First-principles data

* ZnGaMoO4 in R3m, start: HSE06: G0W0 from HSE06 G₀W₀(HSE06) fundamental gap 2.57 eV, minimum spin-conserving direct band gap (HSE06+G0W0) 2.64 eV, splitting between majority- and minority-spin conduction band edges in HSE06-based G0W0 0.00 eV, energy separation between spin-up and spin-down valence band maxima from one-shot GW on HSE06 0.00 eV
* Na4NbO5 in C2/c, start: HSE06: G0W0 from HSE06 G₀W₀(HSE06) fundamental gap 2.84 eV, minimum spin-conserving direct band gap (HSE06+G0W0) 2.90 eV, splitting between majority- and minority-spin conduction band edges in HSE06-based G0W0 3.69 eV, energy separation between spin-up and spin-down valence band maxima from one-shot GW on HSE06 0.11 eV
* LiFeCr4S8 in F-43m, start: HSE06: G0W0 from HSE06 G₀W₀(HSE06) fundamental gap 1.77 eV, minimum spin-conserving direct band gap (HSE06+G0W0) 2.04 eV, splitting between majority- and minority-spin conduction band edges in HSE06-based G0W0 1.22 eV, energy separation between spin-up and spin-down valence band maxima from one-shot GW on HSE06 0.09 eV
* LiCuMnGeO4 in I-4, start: HSE06: G0W0 from HSE06 G₀W₀(HSE06) fundamental gap 2.19 eV, minimum spin-conserving direct band gap (HSE06+G0W0) 2.36 eV, splitting between majority- and minority-spin conduction band edges in HSE06-based G0W0 0.00 eV, energy separation between spin-up and spin-down valence band maxima from one-shot GW on HSE06 0.00 eV
* Y2FeMoO6 in P21/c, start: HSE06: G0W0 from HSE06 G₀W₀(HSE06) fundamental gap 1.94 eV, minimum spin-conserving direct band gap (HSE06+G0W0) 1.94 eV, splitting between majority- and minority-spin conduction band edges in HSE06-based G0W0 0.96 eV, energy separation between spin-up and spin-down valence band maxima from one-shot GW on HSE06 2.16 eV
* CuZnMnGaO4 in I-4, start: HSE06: G0W0 from HSE06 G₀W₀(HSE06) fundamental gap 1.06 eV, minimum spin-conserving direct band gap (HSE06+G0W0) 1.09 eV, splitting between majority- and minority-spin conduction band edges in HSE06-based G0W0 0.34 eV, energy separation between spin-up and spin-down valence band maxima from one-shot GW on HSE06 0.00 eV
* NaFeCr4S8 in Cm, start: HSE06: G0W0 from HSE06 G₀W₀(HSE06) fundamental gap 1.35 eV, minimum spin-conserving direct band gap (HSE06+G0W0) 1.37 eV, splitting between majority- and minority-spin conduction band edges in HSE06-based G0W0 1.41 eV, energy separation between spin-up and spin-down valence band maxima from one-shot GW on HSE06 0.15 eV